Computed values

With PBEsol+DMFT, we obtain for FePd2Pt2 (Cm) a max. long-lived d moment (PM state) of 2.911 Bohr magnetons and an instantaneous d-shell moment (maximum over sites) of 3.043 Bohr magnetons. Calculations on Ag2Zn2AlGaTe6 (No. 1) with r2SCAN meta-GGA yield a V/N of 30.0 A^3/atom. Calculations on a neutral native boron interstitial (B_i) in BaRh2B2 (No. 139) (supercell size: 25 atoms) with HSE06 hybrid DFT yield an electronic DOS in a window of about ±0.4 eV centered on the Fermi energy of 0.257 states/eV per atom. Calculations on a neutral carbon vacancy (V_C) in CrFe2GaC (No. 123) (supercell size: 30 atoms) with HSE06 hybrid DFT yield an electronic DOS in a window of about ±0.4 eV centered on the Fermi energy of 0.302 states/eV per atom, a spin polarization near the Fermi level of -10.79 %, a total magnetic moment per cell of 47.02 Bohr magnetons and a largest single-site spin moment (m_max) of 2.999 Bohr magnetons. With HSE06 hybrid DFT, we obtain for chlorine incorporated on the sulfur sublattice (Cl_S) (next to 4 Zn) in Mg2Zn3S4Se (No. 119) (sublattice concentration 1/12) (remark: doubtful: it includes the strain energy of another functional's geometry) a ΔE_sub of 2.07 eV. With r2SCAN meta-GGA, we obtain for a (110) slab of V3Mn (No. 225) (8.2 Å thin film) a surface energy of 2.93 J/m². Calculations on a (100) film of Au2Cu8Si (about 13 Å thick (on the ordered crystal's own axes), with Ag for the outermost Au) with DFT (PBEsol) yield an average nearest-neighbor distance of 2.469 Å, a thickness d from the bottommost to the topmost atom of 11.97 Å and a nearest-neighbour distance from a substitution site to the rest of the slab of 2.575 Å. With r2SCAN meta-GGA, we obtain for a (100) slab of RbCuF3 (No. 140) (5.9 Å thin film) a theoretical band gap Eg of 0.00 eV.